Within r2SCAN molecular dynamics, a PKA on the S sublattice of Mo1 S2 (2H, 3-fold Mo-coordinated PKA, 150 atoms, T = 0 K, r2SCAN+rVV10 lattice constants, PKA direction [0.7 0.3 -1 0.48] at 31° to a bond, impact parameter 0.8 Å on the S atom 4.4 Å ahead) is found to have a greatest distance of the primary recoil atom from its original site for an initial kinetic energy of 42.8 eV of 5.15 Å, a greatest distance of the primary recoil atom from its original site for an initial kinetic energy of 46.9 eV of 5.71 Å and a greatest distance of the primary recoil atom from its original site for an initial kinetic energy of 51.4 eV of 6.92 Å.